compound, symmetry, system, functional, result
ordered Cs₁.₅Rb₀.₅CuAs₀.₅P₀.₅, "Pm, No. 6", -, PET-OMAD-S (machine-learned potential), shear modulus (Hill average) 7.10 GPa; Young's modulus (Hill average) 18.88 GPa; highest zone-centre vibration of the computed cell 353.6 cm⁻¹; Poisson's ratio (Hill average) 0.330; longitudinal speed of sound in a polycrystal 2.434 km/s; transverse speed of sound in a polycrystal 1.227 km/s
ordered Sr₀.₅Ca₀.₅SO₄, "P-3m1, No. 164", -, GGA-PBEsol, lowest optical phonon at the zone centre (negative if imaginary) -59.78 cm⁻¹; mean electronic relative permittivity 2.551; long-wavelength refractive index (mean over directions) 1.597; birefringence (extraordinary less ordinary index) -0.021
Ti₂GaGe₃, "Amm2, No. 38", -, GGA-PBEsol, bulk modulus 122 GPa
ordered PbSe₀.₅S₀.₂₅Te₀.₂₅, "Cm, No. 8", "under uniaxial strain of +2% in the [001] direction, other dimensions fixed", GGA-PBEsol, "energy relative to the unstrained cell 2.966 meV/atom; uniaxial stress, positive in tension 1.617 GPa"
Y2Co2CSi2, C2/m, at 1.5 GPa, PBEsol+DMFT, largest lasting moment of a d shell in the paramagnet 0.129 μB; largest instantaneous moment of a d shell 1.413 μB; mass enhancement of the quasiparticles 1.165
NaLuS₂, "R-3m, No. 166", "biaxial ε_∥ = -1.5%, (0001) plane", r²SCAN, computed band gap 2.5 eV
BAl₂As₃, "P3m1, No. 156", -, LDA, computed band gap 0.5 eV
CuAgAl₂O₄, "P-6m2, No. 187", "(1,1) superlattice", GGA-PBEsol, mean electronic relative permittivity 5.835; mean lattice thermal conductivity at 300 K 39.59 W/(m K); lattice thermal conductivity across the c axis at 300 K 43.59 W/(m K); lattice thermal conductivity along the c axis at 300 K 31.59 W/(m K); mean lattice thermal conductivity at 300 K with a single isotope of each element 40.02 W/(m K); long-wavelength refractive index (mean over directions) 2.416